First-principles data

Within r2SCAN shifted to the HSE06 gap, orthorhombic RuGdO<sub>3</sub> [Pnma] is found to have a calculated absorption threshold measured from the band-gap energy of 0.06 eV, a photon energy at which the direct absorption coefficient reaches 10 μm⁻¹ of 1.90 eV, an α<sub>dir</sub>(589 nm) of 49 per μm and a η<sub>max</sub> of an ideal 0.5 μm thick solar cell (direct transitions only) of 25.9 %.
tetragonal RuLaSbO [P4/nmm] was studied in HSE06, where its calculated E<sub>g</sub> (with SOC) equals 0.00 eV.
Within r²SCAN, Tl2F5 [C2/c] is found to have an interband ε<sub>2</sub> at 3 eV of 0.01 and an interband ε<sub>2</sub> at 5 eV of 1.8.
triclinic InHgF<sub>6</sub> [P-1] was studied in r²SCAN, where its calculated minimum direct band gap equals 0.72 eV and its calculated E<sub>g</sub> (with SOC) equals 0.63 eV.